Computed values

Q: What does GGA-PBE give for ScGaO₃ (space group C2/m)?
A: The electron effective mass is 0.45 m_e.

Q: What does GGA-PBE give for ScTaO4 (space group P21)?
A: The electron effective mass is 1.98 m_e.

Q: What does GGA-PBEsol give for Ge₂HfSiN₄O₂ (space group P1)?
A: The electron effective mass is 0.44 m_e.

Q: What does GGA-PBEsol give for Cs₂Y₂Hg₂Se₃S₃ (space group Cm)?
A: The electron effective mass is 0.25 m_e.

Task: estimate the GGA-PBEsol result for CdSn₂Cl₆ (space group P-31m).
Answer: electron effective mass 0.37 m_e

Q: What does vdW-DF-C09 give for A-type Lu₂O₃ (space group P-3m1)?
A: The electron effective mass is 0.41 m_e.

Task: estimate the GGA-PBEsol result for YScTaNbO₈ (space group P2) (remark: doubtful).
Answer: electron effective mass 2.80 m_e

Task: estimate the SCAN result for an atomically thin sheet of BiSbTe₃ (space group R3m) (1 layer).
Answer: electron effective mass 0.10 m_e

Task: estimate the GGA-PBE result for Y₆TaNbO₁₄ (space group C2/m) (remark: doubtful).
Answer: electron effective mass 2.57 m_e

Task: estimate the PBE+D3(BJ) result for In2AlGaS3Se (space group Pm).
Answer: electron effective mass 0.38 m_e

Task: estimate the GGA-PBE result for La₂YNbO₇ (space group Ama2) (remark: doubtful).
Answer: electron effective mass 1.52 m_e

Q: What does r2SCAN+D3(BJ) give for In2TeSe (space group Cm)?
A: The electron effective mass is 0.12 m_e.

Q: What does GGA-PBEsol give for Zn₂SnSiO₆ (space group R3)?
A: The electron effective mass is 0.25 m_e.

Task: estimate the GLLB-SC result for BiSb3S6 (space group Cm).
Answer: electron effective mass 0.34 m_e

Task: estimate the PBEsol+D3(BJ) result for an atomically thin sheet of CuI (space group P3m1) (4 layers).
Answer: electron effective mass 0.28 m_e

Task: estimate the LDA result for BaSrTiSnO₆ (space group Pmmm).
Answer: electron effective mass 0.40 m_e

Q: What does GGA-PBEsol give for Ga₃Al₂AsSb₄ (space group Imm2) (remark: doubtful: the gap is so narrow that the bands may be inverted)?
A: The electron effective mass is 0.03 m_e.

Q: What does GGA-PBEsol give for SiGe3N4O2 (space group P1)?
A: The electron effective mass is 0.38 m_e.

Q: What does GGA-PBEsol give for B6PN5 (space group P31m)?
A: The electron effective mass is 0.40 m_e.

Q: What does GGA-PBEsol give for Li5ReO6 (space group C2/m)?
A: The electron effective mass is 1.52 m_e.

Q: What does GGA-PBEsol give for Al₂InGa₃P₆ (space group Cm) (remark: doubtful)?
A: The electron effective mass is 0.36 m_e.

Q: What does GGA-PBEsol give for TiSnGe₄O₁₂ (space group C2)?
A: The electron effective mass is 0.49 m_e.

Task: estimate the rVV10 result for HfPt₂S₆ (space group P-31m) (remark: doubtful).
Answer: electron effective mass 1.06 m_e

Task: estimate the mBJ result for BaPbZr₂O₆ (space group P4/mmm).
Answer: electron effective mass 0.67 m_e